Simulation summary

tin difluoride (Fm$\bar{3}$m); GGA-PBE (remark: doubtful); E − E(P41212) 68.07 meV/atom